Relaxed structures from a DFT study of a Ge dangling bond (backed by three Ge) near the interface of Al2O3 on Ge(001)

They can include metastable forms and reference structures, such as a clean host or a free molecule. Learned potentials proposed many of the starting structures, and made any amorphous part.

A reaction's end (Al52Ge96H5O90, charge -1), relaxed in HSE06:
243
Lattice="11.3521 0 0 0 11.3521 0 0.9681 0.4424 29.8057" pbc="T T T"
O 8.527 8.727 0.087
H 10.795 1.164 0.157
H 10.226 1.617 0.316
Ge 10.467 4.751 0.331
Ge 4.362 4.257 0.51
Ge 4.978 10.537 0.47
Ge 2.017 1.991 0.586
Ge 7.398 1.446 0.657
Ge 0.968 6.436 0.798
Ge 7.488 7.414 0.848
Ge 9.877 9.687 0.88
Ge 3.324 0.321 1.917
Ge 5.946 2.958 1.941
Ge 0.274 3.19 1.938
Ge 3.045 5.789 1.958
Ge 8.923 5.777 2.029
Ge 5.859 8.791 1.998
Ge 8.792 0.117 2.146
Ge 0.245 8.438 2.063
Ge 1.727 10.122 3.227
Ge 4.468 7.267 3.343
Ge 10.312 1.609 3.375
Ge 7.35 4.444 3.357
Ge 4.62 1.603 3.516
Ge 1.779 4.347 3.499
Ge 7.355 10.052 3.523
Ge 10.158 7.216 3.597
Ge 0.349 0.156 4.778
Ge 8.799 2.994 4.775
Ge 5.936 5.866 4.783
Ge 3.078 8.699 4.766
Ge 5.989 0.151 4.914
Ge 3.17 2.969 4.926
Ge 0.311 5.778 4.874
Ge 8.779 8.675 4.952
Ge 1.694 7.265 6.248
Ge 4.52 10.069 6.243
Ge 1.73 1.537 6.289
Ge 7.423 1.589 6.278
Ge 4.572 4.444 6.274
Ge 10.215 4.38 6.253
Ge 7.347 7.23 6.293
Ge 10.253 10.122 6.257
Ge 3.144 0.122 7.696
Ge 8.84 0.173 7.695
Ge 0.278 2.972 7.674
Ge 5.987 3.009 7.683
Ge 3.128 5.85 7.67
Ge 8.808 5.809 7.671
Ge 0.276 8.668 7.678
Ge 5.936 8.671 7.682
Ge 4.565 1.564 9.105
Ge 10.24 1.58 9.128
Ge 1.703 4.412 9.09
Ge 7.418 4.397 9.104
Ge 10.21 7.236 9.114
Ge 4.534 7.257 9.1
Ge 1.706 10.071 9.088
Ge 7.386 10.089 9.093
Ge 6.011 0.177 10.544
Ge 11.677 0.156 10.5
Ge 3.091 2.95 10.512
Ge 8.81 2.981 10.542
Ge 5.99 5.84 10.463
Ge 11.649 5.826 10.543
Ge 3.099 8.655 10.503
Ge 8.784 8.659 10.532
Ge 4.564 4.406 11.818
Ge 4.514 10.091 11.873
Ge 10.232 10.127 11.883
Ge 1.688 1.534 12.008
Ge 7.44 1.575 12.019
Ge 10.257 4.358 11.959
Ge 7.351 7.223 11.959
Ge 1.698 7.283 11.977
Ge 5.936 3.057 13.309
Ge 3.175 5.785 13.255
Ge 8.828 5.788 13.33
Ge 5.869 8.677 13.304
Ge 11.625 8.782 13.356
Ge 3.145 11.445 13.392
Ge 8.957 11.526 13.417
Ge 11.552 2.871 13.466
Ge 1.803 4.32 14.643
Ge 7.358 10.101 14.598
Ge 4.652 1.508 14.725
Ge 10.19 7.321 14.687
Ge 7.454 4.329 14.783
Ge 4.476 7.213 14.755
Ge 1.655 10.162 14.921
Ge 10.13 1.626 15.161
Ge 11.773 5.901 15.832
Ge 6.458 0.509 15.972
Ge 6.262 6.065 15.995
Ge 8.551 8.585 16.033
Ge 3.106 2.798 16.109
Ge 2.787 8.364 16.161
Ge 7.939 2.483 16.385
Ge 0.581 0.438 16.567
O 7.457 7.253 16.672
O 1.509 7.067 16.824
H 11.053 5.225 17.015
O 1.771 1.912 17.089
O 6.385 3.137 17.382
O 9.097 9.501 17.383
H 5.95 11.51 17.358
O 3.598 9.118 17.474
O 3.586 3.544 17.648
O 5.787 5.848 17.722
O 8.711 2.329 18.068
O 11.724 10.984 18.076
O 6.483 9.155 18.211
Al 5.259 4.22 18.401
Al 6.607 7.351 18.546
Al 1.847 3.145 18.576
Al 0.992 6.746 18.585
Al 4.791 9.172 18.697
O 1.695 5.083 18.805
Al 7.057 2.404 18.986
O 11.415 3.056 18.987
Al 8.36 9.364 18.992
O 5.801 1.254 19.214
O 1.264 8.311 19.188
O 10.753 6.192 19.329
O 8.149 7.57 19.386
Al 11.707 9.771 19.377
Al 9.869 2.217 19.551
O 5.068 7.673 19.579
O 6.6 3.942 19.725
O 4.37 4.768 19.83
O 10.073 9.152 19.829
O 4.465 10.386 19.935
Al 11.204 4.569 20.038
O 7.723 10.649 20.05
O 2.499 3.006 20.227
Al 6.039 11.278 20.22
Al 2.714 4.921 20.33
Al 9.794 7.427 20.325
O 8.117 1.885 20.361
O 10.272 0.692 20.563
O 9.779 3.724 20.697
O 1.37 10.685 20.692
Al 5.631 4.415 21.136
O 2.96 6.57 21.081
Al 3.107 10.464 21.097
O 1.069 4.961 21.275
Al 4.535 7.49 21.271
Al 8.549 11.656 21.362
Al 8.424 3.099 21.635
Al 11.632 0.427 21.654
O 5.655 6.115 21.696
O 11.168 7.364 21.71
O 8.781 6.97 21.812
Al 2.738 2.378 21.871
Al 1.4 6.607 21.919
O 3.464 0.643 22.012
O 3.519 8.98 22.014
O 6.277 11.507 21.992
O 4.585 3.281 22.065
O 6.245 8.493 22.106
O 0.984 1.88 22.317
O 7.274 4.222 22.313
Al 7.078 6.963 22.278
O 8.819 1.648 22.596
O 8.508 10.307 22.66
Al 10.044 7.09 23.049
Al 4.919 0.584 23.062
Al 6.769 9.844 23.109
O 11.295 10.866 23.152
O 2.59 3.235 23.49
O 1.707 6.698 23.579
Al 4.31 3.435 23.814
Al 3.86 9.052 23.776
O 7.394 6.428 23.944
Al 9.775 10.223 23.944
O 5.121 10.359 23.855
Al 0.906 2.681 24.041
Al 7.104 4.58 24.075
O 10.39 5.772 24.214
O 10.017 8.439 24.17
O 4.825 1.801 24.32
Al 8.868 1.822 24.326
O 10.309 2.887 24.393
O 4.428 7.574 24.393
O 7.353 2.764 24.504
O 5.3 4.759 24.526
Al 1.056 10.898 24.573
Al 12.131 5.917 24.723
O 2.6 10.01 24.652
O 7.135 9.088 24.827
O 1.33 1.224 25.041
O 9.043 11.516 24.962
O 0.887 4.229 25.165
Al 9.933 4.385 25.358
Al 7.635 7.439 25.378
Al 4.889 6.323 25.455
O 8.157 4.692 25.634
O 11.227 10.05 25.589
Al 10.71 8.245 25.939
Al 5.188 1.434 26.063
O 12.018 6.979 26.13
O 6.596 11.696 26.155
Al 7.316 3.211 26.264
Al 6.419 9.943 26.264
O 9.042 7.614 26.403
Al 3.245 10.139 26.387
O 3.72 0.578 26.483
O 6.336 6.857 26.475
O 8.585 2.101 26.68
O 2.752 3.094 26.699
O 3.752 5.865 26.732
Al 8.414 11.619 26.684
Al 2.113 1.437 26.756
O 5.711 2.922 26.816
Al 0.889 3.831 26.942
O 4.874 9.585 26.923
O 10.437 4.049 27.009
O 2.738 8.51 26.988
O 1.685 10.982 27.228
Al 2.126 6.84 27.283
O 7.918 9.929 27.305
O 11.904 2.155 27.445
Al 11.257 10.553 27.449
O 10.694 8.89 27.646
O 9.966 11.724 27.588
Al 10.105 2.273 27.701
Al 3.412 4.362 27.662
O 1.733 5.093 27.851
Al 8.973 8.636 27.954
Al 6.385 6.817 28.293
Al 3.841 8.584 28.471
O 6.208 5.195 28.903
O 7.989 7.45 28.913
H 5.529 10.475 28.922
O 2.545 7.295 28.989
Al 2.128 11.042 29.001
O 2.552 1.371 29.06
O 5.244 7.8 29.059
O 9.34 2.662 29.26
O 11.773 10.723 29.291
O 3.931 3.783 29.391
O 3.293 9.927 29.445
O 7.247 0.731 29.713
